formula  space group  method  ΔEf [eV atom⁻¹]
TaNbMoS5Se  P1  rVV10  -1.0
BiSb3Se4Te2  Cm  rev-vdW-DF2  -0.2